ordered GeTe1.75Se0.25 in P3m1 | DFT (PBEsol) | heat of formation: -0.01 eV atom⁻¹
BaPtZn3 intermetallic in I4mm | vdW-DF (remark: doubtful: it includes the strain energy of another functional's geometry) | heat of formation: -0.54 eV atom⁻¹
InBiSrBaS5 in Cmc21 | DFT (PBEsol) | direction-averaged optical dielectric constant: 7.341 | n_∞ (orientational average): 2.709
NiAs-type NiTe in P63/mmc | DFT (PBEsol) | volumetric mass density: 8.741 g/cm3 | mean NN distance: 2.613 Å | lattice constant c: 5.184 Å | ⟨d_NN⟩ (Ni site, 6-fold coordination): 2.620 Å; vs expt.: density = 8.47 g/cm³ (imgreite, calculated from X-ray cell), a = 3.96, c = 5.37 Å (NiAs type (B8))
K2CdBr4 in C2/m | DFT (PBEsol) | volume: 30.9 Å3/atom
SrInCuS3 in Cmcm | DFT-LDA | calculated direct gap E_g,dir: 0.650 eV
VCdAgSO3 in P1, with the lattice vectors of AgZnVSO3 | DFT (PBEsol) (remark: without LO-TO splitting) | top zone-centre optical mode: 848 cm-1
MoW3S2Se6 in P3m1, -0.75% (0001) biaxial strain | GFN1-xTB (tight binding) (remark: doubtful: it relaxed to a cell whose proportions differ from the given one's by over 8%) | E(ε) − E(0): 1.306 meV atom⁻¹ | average of the two in-plane principal stresses (tension taken as positive): -1.535 GPa
magnesium vanadium selenide (MgV2Se4) in C2/m | DFT (PBEsol) | compression modulus: 75 GPa
Sn2Cs2Br5Cl in Pmc21 | PET-OMAD-S+D3(BJ) (machine-learned potential) | modulus of rigidity (Hill average): 8.19 GPa | E_VRH: 21.47 GPa | largest normal-mode wavenumber at the simulation cell's Brillouin-zone center: 185.5 cm-1 | Poisson's ratio (Voigt–Reuss–Hill average): 0.310 | polycrystalline longitudinal sound velocity: 2.504 km/s | v_t (polycrystal): 1.313 km/s
SnCuGe in F-43m | revTPSS (remark: doubtful) | DOS within ~0.2 eV of E_F: 0.478 states/eV per atom | mean Fermi velocity ⟨v_F⟩: 10.18 10⁵ m/s
barium magnesium oxide (Ba3MgO4) in Pmmm | revPBE0 | calculated direct gap E_g,dir: 3.838 eV
In3P2As in P-4m2 | DFT (PBEsol) | volume: 26.3 Å3/atom
Au2SiSe3 in Cmc21 | DFT (PBEsol) | effective mass of electrons: 0.31 mₑ
TiNbCr4 intermetallic in F-43m | DFT-LDA | volume: 12.9 Å3/atom
ScZr2N3 in C2/m | HISS | DOS within ~0.4 eV of E_F: 0.214 states/eV per atom